Li2AgAl in F-43m was studied in PBE, where its E_form equals -0.3 eV/atom.
Bi2PbSnO6 in Pmm2 was studied in MACE-MPA-0 (machine-learned potential), where its E_form equals -1.3 eV/atom.
Within PET-OMat-S (machine-learned potential), Ge3SSeTe in P3m1 is found to have an E_form of -0.2 eV/atom.
Within LDA, SiGe in R-3m is found to have an E_form of 0.0 eV/atom.
TaMoN2 in P-6m2 was studied in PBE, where its E_form equals -0.7 eV/atom.
HfSiTe in P4/nmm was studied in PBE+D3(BJ), where its E_form equals -0.8 eV/atom.
W2TiRuO8 in P2/m was studied in PBE, where its E_form equals -2.0 eV/atom.
TaTiSi2 in Cmmm was studied in LDA, where its E_form equals -0.4 eV/atom.
BaMnPbAs in Imm2 was studied in MACE-MPA-0 (machine-learned potential), where its E_form equals -0.3 eV/atom.
Within r²SCAN, Mg2CdZnO4 in Cm (remark: doubtful: it includes the strain energy of another functional's geometry) is found to have an E_form of -2.1 eV/atom.
Be4TeS7 in F-43m was studied in MACE-MPA-0 (machine-learned potential), where its E_form equals -0.5 eV/atom.
Within PBE, CuCo2 in P-3m1 (remark: doubtful: it includes the strain energy of another functional's geometry) is found to have an E_form of 0.1 eV/atom.
Cs2CdSe2O6 in R-3m was studied in MACE-MPA-0 (machine-learned potential), where its E_form equals -1.4 eV/atom.
Within r2SCAN+D3(BJ), In4Ga4S3Se5 in P3m1 (remark: doubtful: it includes the strain energy of another functional's geometry) is found to have an E_form of -0.7 eV/atom.
Within PBEsol, Al2TeSe in P4/mmm is found to have an E_form of 0.0 eV/atom.
TaWMo2P4 in Pmm2 was studied in r2SCAN+rVV10 (remark: doubtful: it includes the strain energy of another functional's geometry), where its E_form equals -0.7 eV/atom.
SrMnTaO5 in C2/c was studied in PBE+U, where its E_form equals -3.0 eV/atom.
Within PBE, ZrSiO4 in P4/mmm (remark: doubtful: it includes the strain energy of another functional's geometry) is found to have an E_form of -2.3 eV/atom. When ZrSiO4 (phase not stated) is measured, the formation enthalpy is -2033.4 kJ/mol (298 K).
Cs2Sr2Cl3Br3 in P-4m2 was studied in PBE+D3 (remark: doubtful: it includes the strain energy of another functional's geometry), where its E_form equals -2.5 eV/atom.
MgZnHf2O6 in R3 was studied in SevenNet-0 (machine-learned potential), where its E_form equals -2.9 eV/atom.
Li2CuAs in Fm-3m was studied in PBE, where its E_form equals -0.3 eV/atom.
Within MACE-MPA-0 (machine-learned potential), a sheet of TiSnS2Se2 is found to have an E_form of -0.7 eV/atom.
Within PET-OMAD-S (machine-learned potential), HfTa3Si4 in Pm is found to have an E_form of -0.6 eV/atom.
CSiO4 in F-43m was studied in r²SCAN, where its E_form equals -1.8 eV/atom.